Calculated properties

Formula	Space group	Functional	Total DOS at the Fermi energy calculated with SOC [per eV per atom]
tetragonal TiPtAu	P4/nmm	r²SCAN	0.40